compound, symmetry, case, functional, formation enthalpy [eV/atom]
tetragonal Rb₂MgCl₄, I4/mmm, -, r2SCAN+rVV10, -2.31
orthorhombic HfTiGa₃Sb, Cmcm, -, DFT (r2SCAN), -0.48
trigonal lithium zirconium nitride, P3̄m1, -, DFT (r2SCAN), -1.31
monoclinic BiZnO₂Cl, P2₁/m, -, r2SCAN+D4, -1.49
tetragonal Pd₂CuAg₅, I4mm, spin-paired calculation, DFT (r2SCAN), -0.04
Cd3(OH)6·2H2O, P2/m, -, r2SCAN+rVV10, -1.13
LaAgSi, I41md, -, DFT (r2SCAN), -0.57
tetragonal SrCuSF, P4/nmm, -, DFT (r2SCAN), -2.31
PtPb3, R-3, -, DFT (r2SCAN), -0.12
LiReAl, P4/nmm, -, r2SCAN+rVV10, -0.17
orthorhombic lutetium(III) telluride, Cmc2₁, -, r2SCAN+rVV10, -1.54
cubic ScIrBi, F4̄3m, -, DFT (PBE), -0.59
NiPd3Te4, I-42m, -, r2SCAN+rVV10, -0.20
orthorhombic NdNiPbSn, Cmcm, -, DFT (r2SCAN), -0.52
monoclinic TiTaS₄, Cm, -, r2SCAN+rVV10, -1.27
orthorhombic ordered Cs₀.₅Na₀.₅Pd₂Si₂, Amm2, -, DFT (r2SCAN), -0.48